crystal	case	method	remark	core-level C 1s binding-energy shift (relative to C bonded to 2 H, N and C in gaseous Zr(NEtMe)4) [eV]
OH-terminated m-ZrO2(-111) (4.5 bridging OH nm⁻²)	C atom (in C3H9NOZr; bonded to 2 H, N and C) of the adsorbed product of the step (O)2Zr(NEtMe)2* + H2O → (O)2Zr(NEtMe)(OH)* + HNEtMe (earlier: Zr(NEtMe)4 binds at O-H and loses NEtMe as HNEtMe, then the grafted group loses NEtMe as HNEtMe to another O-H), at a coverage of 0.75/nm²	HSE06 ΔSCF on r²SCAN+rVV10 geometries	not checked against measurements; the product may have lower forms	-0.49